According to LDA, GaIn<sub>5</sub>P<sub>3</sub>Sb<sub>3</sub> (space group P3m1, No. 156) (remark: doubtful: it includes the strain energy of another functional's geometry) has a formation energy of -0.09 eV per atom.
At the r2SCAN+rVV10 level, C<sub>42</sub>F<sub>28</sub> (space group P-1, No. 2) shows a formation energy of -0.72 eV per atom.
According to HSE06, Pd5Zn4Al (space group P4/mmm) (remark: doubtful: it includes the strain energy of another functional's geometry) has a formation energy of -0.79 eV per atom.
According to PET-OMat-S (machine-learned potential), Cu<sub>8</sub>Mn<sub>2</sub>Pt (space group C2/m, No. 12) (remark: not the ground state) has a formation energy of 0.01 eV per atom.
At the MACE-MPA-0 (machine-learned potential) level, Al<sub>2</sub>CSn (space group R-3m, No. 166) shows a formation energy of 0.00 eV per atom.
According to SevenNet-l3i5 (machine-learned potential), Ca<sub>2</sub>MgSe<sub>7</sub>Si<sub>2</sub> (space group P-42<sub>1</sub>m, No. 113) has a formation energy of -1.06 eV per atom.
According to PBEsol, Au<sub>6</sub>HfPd (space group C2, No. 5) has a formation energy of -0.29 eV per atom.
According to r2SCAN, AlNbO<sub>7</sub>Sc<sub>2</sub> (space group C2/m, No. 12) (ordered C2/m structure with 100% unlike-atom pairs) has a formation energy of -3.44 eV per atom.
According to PET-MAD-S 1.6 (machine-learned potential), InN<sub>2</sub>PbTi<sub>4</sub> (space group P-6m2, No. 187) has a formation energy of -1.15 eV per atom.
According to PBEsol, BaLaSr<sub>4</sub> (space group Amm2, No. 38) has a formation energy of 0.11 eV per atom.
At the SCAN level, As<sub>4</sub>Ca<sub>3</sub>N<sub>2</sub>Sr<sub>3</sub> (space group P-62m, No. 189) (remark: doubtful: it includes the strain energy of another functional's geometry) shows a formation energy of -0.89 eV per atom.
According to PET-OMAD-S (machine-learned potential), Pb<sub>3</sub>SSe<sub>2</sub> (space group C2/m, No. 12) (C2/m ordering) has a formation energy of -0.53 eV per atom.
At the r2SCAN level, AgIn<sub>4</sub> (space group R-3m, No. 166) shows a formation energy of 0.02 eV per atom.
At the r2SCAN+rVV10 level, Ge<sub>3</sub>Ti<sub>2</sub>W (space group Amm2, No. 38) (remark: doubtful: it includes the strain energy of another functional's geometry) shows a formation energy of -0.22 eV per atom.
According to LDA+SOC, Ge<sub>3</sub>TaZr<sub>4</sub> (space group I4/mcm, No. 140) (remark: doubtful: it includes the strain energy of another functional's geometry) has a formation energy of -0.79 eV per atom.
According to PET-MAD-S 1.6 (machine-learned potential), Nb10Ge7 (space group P-31m) has a formation energy of -0.52 eV per atom.
At the OFR2 level, Al<sub>3</sub>Ga<sub>4</sub>N<sub>4</sub>P<sub>3</sub> (space group Imm2, No. 44) (remark: doubtful: it includes the strain energy of another functional's geometry) shows a formation energy of -0.55 eV per atom.
At the PET-OMAD-S (machine-learned potential) level, C18H12CuS12 (space group P-1) (remark: doubtful: it includes the strain energy of another functional's geometry) shows a formation energy of 0.08 eV per atom.
At the HSE06 level, Mo<sub>3</sub>NbZr<sub>2</sub> (space group R-3m, No. 166) shows a formation energy of -0.11 eV per atom.
According to HSE06, In2F3 (space group C2/m) (remark: doubtful: it includes the strain energy of another functional's geometry) has a formation energy of -2.10 eV per atom.
At the PBEsol level, CaCo<sub>3</sub>Ge<sub>3</sub>O<sub>12</sub>Si (space group R-3, No. 148) shows a formation energy of -1.62 eV per atom.
According to r2SCAN, CoNiPt<sub>2</sub>W<sub>2</sub> (space group P4mm, No. 99) has a formation energy of -0.09 eV per atom.
At the AM05 level, Ba<sub>2</sub>BiCdP (space group Cmc2<sub>1</sub>, No. 36) (remark: doubtful: it includes the strain energy of another functional's geometry) shows a formation energy of -0.78 eV per atom.
According to vdW-DF, C<sub>16</sub>H<sub>28</sub>CuN<sub>2</sub>O<sub>2</sub> (space group C2/c, No. 15) (remark: doubtful: it includes the strain energy of another functional's geometry) has a formation energy of -0.18 eV per atom.
According to LDA, Zr5Ga2C3 (space group R-3m) has a formation energy of -0.85 eV per atom.
At the PET-OMat-S (machine-learned potential) level, AuBaN (space group C2/c, No. 15) shows a formation energy of -0.36 eV per atom.
At the TPSS level, YbPd2 (space group Fd-3m) shows a formation energy of -0.82 eV per atom.
According to SevenNet-0 (machine-learned potential), Pb<sub>3</sub>Se<sub>5</sub>TeZn<sub>3</sub> (space group P3m1, No. 156) has a formation energy of -0.51 eV per atom.
At the MACE-MPA-0 (machine-learned potential) level, Ga<sub>2</sub>NiSc<sub>2</sub> (space group Amm2, No. 38) shows a formation energy of -0.60 eV per atom.
According to r2SCAN, In<sub>4</sub>Ni<sub>8</sub>ScTi<sub>2</sub>Zr (space group I4/mmm, No. 139) has a formation energy of -0.43 eV per atom.
At the SevenNet-l3i5 (machine-learned potential) level, Ba<sub>4</sub>Hf<sub>3</sub>Se<sub>10</sub> (space group I4/mmm, No. 139) shows a formation energy of -1.67 eV per atom.
At the RPA@r2SCAN level, In<sub>4</sub>IrRh (space group P4/mmm, No. 123) shows a formation energy of -0.28 eV per atom.